Ca5Ge2Sb2 [Cmce, no. 64], Sb-121 Moessbauer spectrometry; r2SCAN+rVV10; isomer shift against InSb (Sb) 1.22 mm/s; quadrupole coupling (Sb) 1.08 mm/s; field gradient Vzz (Sb) -2.47 ×10²¹ V/m²; field gradient's asymmetry (Sb) 0.56
NaRa4Sb3O12 [Im-3m, no. 229], Sb-121 Moessbauer spectrometry; r²SCAN; isomer shift against InSb (Sb) 6.59 mm/s; quadrupole coupling (Sb) 14.59 mm/s; field gradient Vzz (Sb) -33.3 ×10²¹ V/m²; field gradient's asymmetry (Sb) 0.00
FeSbO2F2 [C2/c, no. 15], Sb-121 Moessbauer spectrometry; r²SCAN; isomer shift against InSb (Sb) -4.41 mm/s; quadrupole coupling (Sb) 15.77 mm/s; field gradient Vzz (Sb) -36.0 ×10²¹ V/m²; field gradient's asymmetry (Sb) 0.33
BaTaSbO6 [P-31c], 121Sb Mössbauer spectrum; r²SCAN; isomer shift against InSb (Sb) 7.98 mm/s; quadrupole coupling (Sb) -0.05 mm/s; field gradient Vzz (Sb) 0.113 ×10²¹ V/m²; field gradient's asymmetry (Sb) 0.00